Computed values

Calculations on perovskite CsCaCl3 with r²SCAN+rVV10 yield an enthalpy of formation of -2.69 eV/atom.